Task: estimate the HSE06 hybrid DFT result for orthorhombic Li2SiTe3 [Imm2] (remark: doubtful: the cell is unstable against strain in DFT).
Answer: bulk modulus K 25 GPa

Q: What does rev-vdW-DF2 give for L12 LaPd3 [Pm-3m]?
A: The bulk modulus K is 116 GPa.

Q: What does HSE06 hybrid DFT give for tetragonal ZnTiGa2 [P4/mmm]?
A: The bulk modulus K is 114 GPa.

Task: estimate the PET-OMat-S (machine-learned potential) result for S [Pm-3m] (at 1.5 GPa).
Answer: bulk modulus K 91 GPa
Experimentally, S (orthorhombic, Fddd) at ambient pressure has a bulk modulus of 7.7 GPa.

Q: What does PET-OMat-S (machine-learned potential) give for CsRbCu2H4 [F-43m]?
A: The bulk modulus K is 35 GPa.

Task: estimate the HSE06 hybrid DFT result for trigonal MnScSb2 [P-3m1].
Answer: bulk modulus K 62 GPa

Q: What does r2SCAN meta-GGA give for AlGaN2 [P-3m1]?
A: The bulk modulus K is 260 GPa.

Task: estimate the MACE-MPA-0 (machine-learned potential) result for monoclinic Pt2TiTeSe5 [Cm] (lattice fixed to that of Pt2PdTeSe5) (remark: doubtful: it relaxed to a cell whose proportions differ from the given one's by over 8%).
Answer: bulk modulus K 43 GPa

Q: What does MACE-MPA-0 (machine-learned potential) give for tetragonal carbon dioxide [I-42d]?
A: The bulk modulus K is 131 GPa.
As measured, CO2 (I-42d) has a bulk modulus of 114 GPa (V (partially collapsed β-cristobalite), EOS fit to data up to 120 GPa, XRD equation of state).

Task: estimate the r2SCAN meta-GGA result for cubic Sr2NbIrO6 [Fm-3m].
Answer: bulk modulus K 195 GPa

Q: What does r2SCAN meta-GGA give for TiPdSi [P-62m]?
A: The bulk modulus K is 177 GPa.

Task: estimate the PET-MAD-S 1.6 (machine-learned potential) result for monoclinic Sb3AsS3 [P21/m].
Answer: bulk modulus K 19 GPa

Q: What does MACE-MPA-0 (machine-learned potential) give for monoclinic NaAuSe2 [C2/m]?
A: The bulk modulus K is 31 GPa.

Q: What does PET-OMat-S (machine-learned potential) give for rhombohedral CsRb2Au3Sb2 [R-3m]?
A: The bulk modulus K is 15 GPa.

Task: estimate the MACE-MPA-0 (machine-learned potential) result for rhombohedral Ba3Sc4O9 [R-3].
Answer: bulk modulus K 120 GPa

Q: What does r2SCAN meta-GGA give for tetragonal FeCo2Al3 [I4/mmm] (I4/mmm configuration, 67% heteroatomic pairs)?
A: The bulk modulus K is 199 GPa.

Task: estimate the BEEF-vdW result for cubic selenium dioxide [Fm-3m].
Answer: bulk modulus K 155 GPa

Task: estimate the HSE06 hybrid DFT result for cubic Cs2NaInF6 [Fm-3m].
Answer: bulk modulus K 35 GPa

Task: estimate the PET-OMat-S (machine-learned potential) result for Tl2BaPb2Te4 [C2/m].
Answer: bulk modulus K 17 GPa

Q: What does PET-OMat-S (machine-learned potential) give for tetragonal TiAg [I41/amd]?
A: The bulk modulus K is 103 GPa.

Q: What does r2SCAN meta-GGA give for monoclinic Au8Cd3 [C2/m]?
A: The bulk modulus K is 129 GPa.

Task: estimate the SevenNet-l3i5 (machine-learned potential) result for orthorhombic TaTe3Se [Ama2].
Answer: bulk modulus K 22 GPa

Q: What does DFT (PBEsol) give for hexagonal V2Mn3Au [P63/mmc]?
A: The bulk modulus K is 246 GPa.

Task: estimate the PET-OMat-S (machine-learned potential) result for tetragonal Y3Os2Au [P4/mmm].
Answer: bulk modulus K 101 GPa

Task: estimate the DFT (PBEsol) result for cubic titanium dioxide [Fd-3m].
Answer: bulk modulus K 96 GPa
Experiment gives TiO2 (rutile, P42/mnm) a bulk modulus of 215 GPa.

Task: estimate the DFT (PBEsol) result for tetragonal Ru3Mo3Ni2 [P4mm] (lattice fixed to that of W3Mo3Ni2).
Answer: bulk modulus K 202 GPa

Task: estimate the DFT (PBEsol) result for tetragonal Zr2MoGe2 [P4/mbm] (lattice fixed to that of Ti2MoGe2).
Answer: bulk modulus K 281 GPa

Task: estimate the PET-OMAD-S (machine-learned potential) result for Ir2HgGa [Pm-3m].
Answer: bulk modulus K 207 GPa

Q: What does DFT (PBEsol) give for tetragonal ZrTiCoSi2 [I-4m2]?
A: The bulk modulus K is 157 GPa.

Q: What does PET-OMat-S (machine-learned potential) give for orthorhombic WAu5 [Cmmm]?
A: The bulk modulus K is 160 GPa.

Task: estimate the r²SCAN+D3(BJ) result for rhombohedral COTe [R3m].
Answer: bulk modulus K 6 GPa

Task: estimate the MACE-MPA-0 (machine-learned potential) result for tetragonal TbYIn2Al4 [P4/mmm].
Answer: bulk modulus K 64 GPa